Computed values

We ran r2SCAN+rVV10 on the 2D heterostructure PbI₂/W₀.₇₅Mo₀.₂₅Se₂ and found that its E_bind is 11.9 meV/Å^2, its interlayer distance d is 3.63 Å and its interfacial dipole step ΔV is -0.0477 eV.